TiS2I2 (space group P-1), sheet, 1 layer | rVV10 | cleavage energy: 0.30 J/m²
Ga2TeSe (space group P3m1), 2D slab, 3-layer slab | PBEsol+D3(BJ) | cleavage energy: 0.52 J/m²
Na2TcI6 (space group R-3), sheet, 2 layers | vdW-DF3-opt1 | cleavage energy: 0.24 J/m²
PuBr3 (plutonium tribromide) (space group Cmcm), 2D slab, layer number N = 1 | rVV10 | cleavage energy: 0.31 J/m²
WSnS4 (space group Cm), sheet, 4 layers | r²SCAN+rVV10 | cleavage energy: 0.33 J/m²
Li2PdBr6 (space group P-31m), 2D slab, layer number N = 1 | SevenNet-l3i5+D3(BJ) (machine-learned potential) | cleavage energy: 0.23 J/m²
Fe2Ga2S5 (space group P-3m1), 2D slab, 2-layer slab | r²SCAN+rVV10 (remark: not the ground state) | cleavage energy: 0.26 J/m²
SbSe2 (space group C2/m), sheet, 1 layer | HSE06+D3 | cleavage energy: 0.24 J/m²
ScSb5Se6Te3 (space group Cm), 2D slab, 2-layer slab | PET-OMAD-S+D3(BJ) (machine-learned potential) | cleavage energy: 0.76 J/m²
Al2Se3 (space group P3m1), sheet, 1 layer | LDA | cleavage energy: 0.24 J/m²
CrClBr2 (space group C2/m), 2D slab, 2-layer slab | r²SCAN+rVV10 | cleavage energy: 0.21 J/m²
Zr2TiTe6 (space group C2/m), 2D slab, 2-layer slab | r²SCAN+rVV10 | cleavage energy: 0.36 J/m²